DyYbMg6 in P4/mmm by hybrid DFT (HSE06) -> Heyd–Scuseria–Ernzerhof (HSE06) bulk modulus B 36 GPa, G_HSE06 24 GPa, Young's modulus E from the HSE06 hybrid functional 59 GPa